Simulation summary

formula	case	functional	remark	result
amorphous TiO$_2$ network	reaction Ti-O + HF → Ti-F + H-O of one molecule with one Ti-O bond, at one Ti–O–Ti linkage of 138°, 1.79 Å breaking bond selected for a low-energy final state, target Ti bonded to 5 O, leaving O to 2 Ti	PBE0-D3(BJ) on r2SCAN+rVV10 geometries	a learned potential made the glass; the attacked bond doesn't fully break	computed gap of the cell at Γ (at the transition state) 5.00 eV; computed gap of the cell at Γ (in the product) 4.97 eV
FSG dielectric (SiOF) with [F] = 7 at.% (Si$_{36}$F$_8$O$_{68}$)	reaction Si-O + HCl → Si-Cl + H-O of one molecule with one Si-O bond, for cleavage of one 1.62 Å bond selected for a low transition-state energy, where the attacked Si has 4 O neighbors and the departing O has 2 Si neighbors, with an Si–O–Si angle of 131°	PBE0-D3(BJ) on r2SCAN+rVV10 geometries	the glass is a bond-switching model	computed gap of the cell at Γ (before the molecule comes) 8.45 eV; computed gap of the cell at Γ (with the molecule beside it, before it reacts) 7.86 eV; computed gap of the cell at Γ (in the product) 8.00 eV